We ran r²SCAN on BIBO (BiB<sub>3</sub>O<sub>6</sub>) and found that its total magnetic moment per atom is 0.00 μ_B/atom.
We ran r²SCAN on Pt5CdAs [P4/mmm] and found that its total magnetic moment per atom is 0.00 μ_B/atom.
When zinc-blende AlAs is calculated with HSE06+D3, the total magnetic moment per atom is 0.00 μ_B/atom.
We ran r2SCAN+rVV10 on demicheleite-(Cl) (BiSCl) and found that its total magnetic moment per atom is 0.00 μ_B/atom.
When RbSn<sub>2</sub>Cl<sub>5</sub> [No. 140] is calculated with r2SCAN+rVV10, the total magnetic moment per atom is 0.00 μ_B/atom.
We ran r²SCAN on ZrCu<sub>5</sub>Al<sub>7</sub>H [No. 8] and found that its total magnetic moment per atom is 0.00 μ_B/atom.
We ran r²SCAN on TlSc<sub>2</sub>AsS<sub>2</sub> [No. 164] and found that its total magnetic moment per atom is 0.00 μ_B/atom.
We ran r²SCAN on OsRh<sub>2</sub>Ir<sub>2</sub> [No. 139] and found that its total magnetic moment per atom is 0.00 μ_B/atom.
We ran r²SCAN on La3Cu4Sn4 [Immm] and found that its total magnetic moment per atom is 0.00 μ_B/atom.
When CaIrInH<sub>6</sub> [No. 216] is calculated with PBEsol, the total magnetic moment per atom is 0.00 μ_B/atom.
When U<sub>2</sub>Co<sub>6</sub>Al<sub>19</sub> [No. 12] is calculated with r²SCAN (remark: the magnetic order is undecided), the total magnetic moment per atom is 0.21 μ_B/atom.
We ran r²SCAN on CaMg<sub>2</sub>Pt [No. 63] and found that its total magnetic moment per atom is 0.00 μ_B/atom.